{"compound": "ZnNaRbS2", "space_group": "C2/c", "system": "(100) surface plane, 10.1 Å thick", "method": "LDA", "electron affinity [eV]": 3.49}
{"compound": "Ti2SiGe", "space_group": "Pmmm", "system": "neutral Si antisite on the Ge site (Si_{Ge}), cell size N_atoms = 32", "method": "r2SCAN", "density of states within about 0.4 eV of the Fermi level [states/eV per atom]": 0.570}
{"compound": "ZrAg2Sr2Se3S2", "space_group": "C2/m", "method": "HSE06", "volume [Å³ per atom]": 24.4}
{"compound": "Ca2Ir4ZnGa3", "space_group": "P-4m2", "method": "MACE-MPA-0 (machine-learned potential)", "elastic constant C44 [GPa]": 31.08, "Poisson's ratio (Hill average)": 0.370}